Task: estimate the HSE06 result for the (010) surface of CaScCuSe3 (P21/m) (7.7 Å film).
Answer: surface formation energy 0.67 J/m2

Task: estimate the HSE12s result for the (11-20) face of ScPd2Ga (No. 194) (film thickness 10.6 Å) (remark: doubtful: it includes the strain energy of another functional's geometry).
Answer: surface formation energy 1.40 J/m2

Task: estimate the N12 result for the (110) surface of TiTaMoCo (F-43m) (4.3 Å film) (remark: doubtful: it includes the strain energy of another functional's geometry).
Answer: surface formation energy 2.55 J/m2

Q: What does HSE06 give for the (1 1 0) face of GaSn2Sb (No. 122) (film thickness 11.2 Å) (remark: doubtful: it includes the strain energy of another functional's geometry)?
A: The surface formation energy is 0.61 J/m2.

Q: What does EAM (force field) give for the (0 1 0) face of TiCo6Al5 (No. 65) (film thickness 6.0 Å)?
A: The surface formation energy is 1.33 J/m2.

Task: estimate the optB88-vdW result for the (0 0 1) face of PdAg2 (No. 62) (film thickness 13.6 Å) (remark: doubtful: it includes the strain energy of another functional's geometry).
Answer: surface formation energy 1.20 J/m2

Task: estimate the HSE06 result for the (11-20) surface of TaMoSi2C4 (P3m1) (4.7 Å film) (remark: doubtful: it includes the strain energy of another functional's geometry).
Answer: surface formation energy 2.09 J/m2

Q: What does PBEsol give for the (1 0 0) face of WRh3 (No. 59) (film thickness 6.5 Å)?
A: The surface formation energy is 2.84 J/m2.

Q: What does HSE12 give for the (11-20) face of FeCo6Pd (No. 156) (film thickness 3.8 Å) (remark: doubtful: it includes the strain energy of another functional's geometry)?
A: The surface formation energy is 1.50 J/m2.

Task: estimate the r2SCAN result for the (010) surface of Ti3AuAl2 (Cmmm) (17.6 Å film).
Answer: surface formation energy 1.93 J/m2

Q: What does PBEsol give for the (1 0 1) face of ordered PbSe0.5Te0.5 (No. 141) (film thickness 11.2 Å)?
A: The surface formation energy is 0.29 J/m2.

Task: estimate the LDA result for the (0 1 0) face of YAsS (No. 62) (film thickness 7.5 Å) (remark: doubtful: it includes the strain energy of another functional's geometry).
Answer: surface formation energy 1.19 J/m2

Task: estimate the HSE06 result for the (1 1 0) face of Ag2HgGeS2Se2 (No. 42) (film thickness 14.4 Å).
Answer: surface formation energy 0.38 J/m2

Q: What does r2SCAN give for the (0 1 0) face of In2MnZr2S6 (No. 12) (film thickness 10.9 Å) (remark: not the ground state)?
A: The surface formation energy is 0.75 J/m2.

Q: What does PBEsol give for the (1 0 0) face of HfCoPt2 (No. 139) (film thickness 3.9 Å)?
A: The surface formation energy is 2.50 J/m2.

Task: estimate the PET-OMat-S (machine-learned potential) result for the (11-20) face of cobalt aluminide (No. 156) (film thickness 6.7 Å).
Answer: surface formation energy 1.63 J/m2

Task: estimate the HSE12 result for the (10-10) face of Zr4CN3 (No. 164) (film thickness 13.8 Å) (remark: doubtful: it includes the strain energy of another functional's geometry).
Answer: surface formation energy 2.37 J/m2

Q: What does N12 give for the (1 0 0) face of CaAg3In (No. 107) (film thickness 4.1 Å) (remark: doubtful: it includes the strain energy of another functional's geometry)?
A: The surface formation energy is 0.72 J/m2.

Task: estimate the HSE06 result for the (11-20) face of strontium zinc oxide (No. 166) (film thickness 7.6 Å).
Answer: surface formation energy 0.51 J/m2

Q: What does r2SCAN give for the (10-10) face of Ti3Mo3Al2 (No. 155) (film thickness 8.1 Å)?
A: The surface formation energy is 2.32 J/m2.

Task: estimate the MACE-MPA-0 (machine-learned potential) result for the (1 1 0) face of TiNiSb (No. 216) (film thickness 8.3 Å).
Answer: surface formation energy 1.29 J/m2

Task: estimate the r2SCAN+rVV10 result for the (10-10) face of V2Fe3Si (No. 194) (film thickness 4.0 Å) (remark: doubtful: it includes the strain energy of another functional's geometry).
Answer: surface formation energy 3.05 J/m2

Task: estimate the SevenNet-l3i5 (machine-learned potential) result for the (11-20) face of MgLuAlO4 (No. 160) (film thickness 8.4 Å).
Answer: surface formation energy 1.14 J/m2

Q: What does PBEsol give for the (1 1 0) face of Cr3Si4 (No. 139) (film thickness 4.3 Å)?
A: The surface formation energy is 2.01 J/m2.

Task: estimate the PBEsol result for the (0 1 0) face of Mg2Rh (No. 63) (film thickness 13.6 Å).
Answer: surface formation energy 1.29 J/m2

Q: What does optB86b-vdW give for the (1 0 0) face of WNi3 (No. 139) (film thickness 7.1 Å) (remark: doubtful: it includes the strain energy of another functional's geometry)?
A: The surface formation energy is 3.02 J/m2.

Task: estimate the r2SCAN result for the (10-11) surface of Ru2Co5 (R-3m) (11.0 Å film).
Answer: surface formation energy 2.38 J/m2

Q: What does PBEsol give for the (1 0 0) face of nickel(II) telluride (No. 87) (film thickness 4.5 Å)?
A: The surface formation energy is 0.55 J/m2.

Task: estimate the r2SCAN result for the (0 1 0) face of strontium metasilicate (No. 33) (film thickness 11.3 Å).
Answer: surface formation energy 0.63 J/m2

Task: estimate the optB88-vdW result for the (1 0 0) face of Cd2HgTe3 (No. 31) (film thickness 9.2 Å) (remark: doubtful: it includes the strain energy of another functional's geometry).
Answer: surface formation energy 0.29 J/m2

Task: estimate the r2SCAN result for the (1 0 0) face of Pt4Ni3Ga (No. 139) (film thickness 5.8 Å) (remark: doubtful).
Answer: surface formation energy 2.08 J/m2

Task: estimate the MEAM (force field) result for the (0 1 0) face of Nb8Fe (No. 69) (film thickness 14.5 Å).
Answer: surface formation energy 2.53 J/m2